crystal & system & method & remark & thermochemical threshold at 0 K [eV] \\
\hline
the gas-phase dissociative ionization e⁻ + Si(NH2)(NMe2)3 → Si(NH2)(NMe2)2 + NMe2⁺ (rearranged) + 2 e⁻ & - & r²SCAN-D4//ωB97X-D3(BJ) & not checked against measurements & 9.82 \\
process e⁻ + ZrF$_{4}$(PH$_{3}$) → ZrF$_{3}$(PH$_{3}$)⁻ + F (DEA, gas phase, product anion as loosely associated fragments) & - & CCSD(T)//ωB97X-D3(BJ) & not checked against measurements & 5.90 \\
gas-phase dissociative ionization e⁻ + WCl5(OSiMe3) → WCl4(OSiMe3)⁺ + Cl + 2 e⁻ & - & ωB97M-V//ωB97X-D3(BJ) & not checked against measurements & 9.99 \\
gas-phase dissociative electron attachment e⁻ + GeMe3(NiPr2) → GeMe3 + NiPr2⁻ & - & r²SCAN-D4//ωB97X-D3(BJ) & not checked against measurements & 2.13 \\
gas-phase ion-pair formation e⁻ + Hf(OMe)4(NMe3) → Hf(OMe)4⁻ + NMe3⁺ + e⁻ & - & r²SCAN-D4//ωB97X-D3(BJ) & not checked against measurements & 8.82 \\
gas-phase dissociative electron attachment e⁻ + ZrCl3(hfac) → ZrCl3⁻ + hfac & hfac: hexafluoroacetylacetonato & PBE0-D3(BJ)//ωB97X-D3(BJ) & not checked against measurements; a ground state's spin is unsure & 3.72 \\
gas-phase dissociative electron attachment e⁻ + SeCl(NHtBu) → Se(NHtBu) + Cl⁻ & - & ωB97M-V//ωB97X-D3(BJ) & not checked against measurements & -1.04 \\
gas-phase negative ion formation via e⁻ + PH$_{2}$(NiPr$_{2}$) → PH(NiPr$_{2}$)⁻ + H & - & CCSD(T)//ωB97X-D3(BJ) & not checked against measurements & 2.34 \\
the gas-phase dissociative ionization e⁻ + Si(tBu)F3 → Si(tBu)F2 + F⁺ + 2 e⁻ & - & CCSD(T)//ωB97X-D3(BJ) & not checked against measurements & 24.39 \\
gas-phase ion-pair formation e⁻ + Sb(NMe2)3 → Sb(NMe2)2⁻ + NMe2⁺ (rearranged) + e⁻ & - & CCSD(T)//ωB97X-D3(BJ) & not checked against measurements & 7.01 \\
gas-phase ion-pair formation e⁻ + YPhCl2 → YCl2⁺ + Ph⁻ + e⁻ & - & B2GP-PLYP-D3(BJ)//ωB97X-D3(BJ) & not checked against measurements & 9.03 \\
the gas-phase ion-pair formation e⁻ + NbF4(OiPr) → NbF3(OiPr)⁺ + F⁻ + e⁻ & - & PBE0-D3(BJ)//ωB97X-D3(BJ) & not checked against measurements & 8.87 \\
gas-phase reaction AlF$_{3}$(pyridine) + e⁻ → AlF$_{3}$⁻ + pyridine⁺ + e⁻ & py: pyridine & CCSD(T)//ωB97X-D3(BJ) & not checked against measurements & 10.11 \\
gas-phase dissociative ionization e⁻ + InCl2(NEtMe) → InCl2⁺ + NEtMe + 2 e⁻ & - & CCSD(T)//ωB97X-D3(BJ) & not checked against measurements & 10.61 \\
gas-phase dissociative ionization e⁻ + IrCp(vtms)(CO) → Ir(vtms)(CO)⁺ (rearranged) + Cp + 2 e⁻ & vtms: vinyltrimethylsilane & PBE0-D3(BJ)//ωB97X-D3(BJ) & not checked against measurements & 10.64 \\
gas-phase dissociative electron attachment e⁻ + Pt(CO)3(PMe3) → Pt(CO)2(PMe3)⁻ + CO & - & B2GP-PLYP-D3(BJ)//ωB97X-D3(BJ) & not checked against measurements & 0.29 \\
gas-phase ion-pair formation e⁻ + Co(CO)(NO)(NMe3) → Co(CO)(NO)⁻ + NMe3⁺ + e⁻ & - & ωB97M-V//ωB97X-D3(BJ) & not checked against measurements; spin-contaminated & 7.46 \\
gas-phase dissociative ionization e⁻ + W(C2Me2)(CO)5 → W(CO)5 + MeC≡CMe⁺ + 2 e⁻ & C2Me2: 2-butyne & PBE0-D3(BJ)//ωB97X-D3(BJ) & not checked against measurements & 10.49 \\
gas-phase dissociative electron attachment e⁻ + C5Me5H → C9H13⁻ (SMILES CC1=C(C)C(C)=C(C)[CH]1) + CH3 & parent molecule: pentamethylcyclopentadiene & CCSD(T)//ωB97X-D3(BJ) & not checked against measurements & 1.58 \\
the gas-phase dissociative ionization e⁻ + BCl2(iPr-amd) → BCl(iPr-amd) + Cl⁺ + 2 e⁻ & iPr-amd: N,N'-diisopropylacetamidinato & r²SCAN-D4//ωB97X-D3(BJ) & not checked against measurements & 17.38 \\
gas-phase ion-pair formation e⁻ + Co(NMe2)2 → Co(NMe2)⁻ + NMe2⁺ (rearranged) + e⁻ & - & ωB97M-V//ωB97X-D3(BJ) & not checked against measurements & 7.71 \\
the gas-phase dissociative ionization e⁻ + AsMe2(tBu) → AsMe2 + tBu⁺ + 2 e⁻ & - & PBE0-D3(BJ)//ωB97X-D3(BJ) & not checked against measurements & 9.04 \\
the gas-phase dissociative ionization e⁻ + TeCl(NiPr2) → TeCl⁺ + NiPr2 + 2 e⁻ & - & ωB97M-V//ωB97X-D3(BJ) & not checked against measurements & 10.84 \\
gas-phase electron-impact dissociative ionization SnCl$_{4}$(OH$_{2}$) + e⁻ → Cl⁺ + SnCl$_{3}$(OH$_{2}$) + 2e⁻ & - & CCSD(T)//ωB97X-D3(BJ) & not checked against measurements & 16.41 \\
dipolar dissociation (DD) channel e⁻ + WF$_{5}$(OH) → [OH]⁻ + [WF$_{5}$]⁺ + e⁻ (gas phase) & - & CCSD(T)//ωB97X-D3(BJ) & not checked against measurements & 11.45 \\
gas-phase ion-pair formation e⁻ + MnCp(CO)(OH2) → MnCp(OH2)⁻ (as loosely held pieces) + CO⁺ + e⁻ & - & ωB97M-V//ωB97X-D3(BJ) & not checked against measurements; a ground state's spin is unsure & 14.07 \\
gas-phase dissociative electron attachment e⁻ + Co(CO)2(NO)(NMe3) → Co(CO)(NO)(NMe3)⁻ + CO & - & PBE0-D3(BJ)//ωB97X-D3(BJ) & not checked against measurements & 0.88 \\